Q: What does MACE-MPA-0+D3(BJ) (machine-learned potential) give for monoclinic Sc2HfZrN2O4 in C2 (remark: without LO-TO splitting)?
A: The ω_max(Γ) is 815 1/cm.

Task: estimate the PBEsol result for orthorhombic Sr2CuZn in Amm2 (remark: without LO-TO splitting).
Answer: ω_max(Γ) 169 1/cm

Task: estimate the PBEsol result for orthorhombic GaB4As4Sb in Imm2 (fixed GaB4P4Sb cell) (remark: without LO-TO splitting).
Answer: ω_max(Γ) 752 1/cm

Task: estimate the r2SCAN+D4 result for tetragonal LiKSO4 in I-4 (remark: without LO-TO splitting).
Answer: ω_max(Γ) 1129 1/cm

Task: estimate the LDA result for cubic Zr3SnO8 in P-43m (remark: without LO-TO splitting).
Answer: ω_max(Γ) 709 1/cm

Task: estimate the PBEsol result for tetragonal YAsO2F2 in P-4m2 (remark: without LO-TO splitting).
Answer: ω_max(Γ) 477 1/cm

Q: What does PBEsol give for rhombohedral NaInTe2 in R-3m (remark: without LO-TO splitting)?
A: The ω_max(Γ) is 162 1/cm.

Q: What does PBEsol give for SnZrCl6 in R-3 (on the lattice of SnZrBr6) (remark: without LO-TO splitting)?
A: The ω_max(Γ) is 317 1/cm.

Q: What does r2SCAN give for Zr2TaNbGe2 in Immm (-3% biaxial strain in the (001) plane) (remark: without LO-TO splitting)?
A: The ω_max(Γ) is 300 1/cm.

Task: estimate the rev-vdW-DF2 result for tetragonal CeSnO4 in P4/mmm (remark: without LO-TO splitting).
Answer: ω_max(Γ) 564 1/cm

Task: estimate the PBEsol result for orthorhombic TiPtSi in Pnma (remark: without LO-TO splitting).
Answer: ω_max(Γ) 452 1/cm

Task: estimate the PET-MAD-S 1.6 (machine-learned potential) result for rhombohedral SrPd in R-3m (fixed SrCu cell) (remark: without LO-TO splitting).
Answer: ω_max(Γ) 256 1/cm

Task: estimate the r2SCAN+D3(BJ) result for triclinic SiAsS in P-1 (+2.4% [100] uniaxial strain) (remark: without LO-TO splitting).
Answer: ω_max(Γ) 542 1/cm

Task: estimate the PBEsol result for orthorhombic PbSn2S2Se in Cmc21 (remark: without LO-TO splitting).
Answer: ω_max(Γ) 189 1/cm

Q: What does PET-MAD-S 1.6 (machine-learned potential) give for hexagonal AgZr4InC2 in P-6m2 (remark: without LO-TO splitting)?
A: The ω_max(Γ) is 543 1/cm.

Q: What does r2SCAN give for Ba2SrMn2O8 in R-3m (+0.75% biaxial strain in the (0001) plane) (remark: without LO-TO splitting)?
A: The ω_max(Γ) is 875 1/cm.